Computed values

Compound & Symmetry & System & Theory & Remark & Result \\
\hline
InAl7N8 & Cm & cadmium at the aluminum position, an ordered alloy, on the 2a site with 4 N neighbours at a mean 1.91 Å & r2SCAN & - & number of unpaired electrons in the 0 charge state 1; number of unpaired electrons in the -1 charge state 0.0 \\
α-cristobalite-type SiO2(101) with 4.9 CH3/nm² attached to surface silicon atoms & - & O atom (in O3; bonded to O, and to C of the surface) of reacted O3 (turned into CH3O3 (with CH3 from the slab, on Si)), coverage 0.61 per nm² & PBEsol ΔSCF on r2SCAN+rVV10 geometries & its lab check passed, but had no case like this; other products may be lower; less sure, as electrons probably drifted into a level that the hole pulls down & O 1s binding energy (referenced to the vacuum level of the adsorbate-free surface, calibrated to one measured line) 539.03 eV; O 1s binding energy shift relative to the substrate peak 2.23 eV \\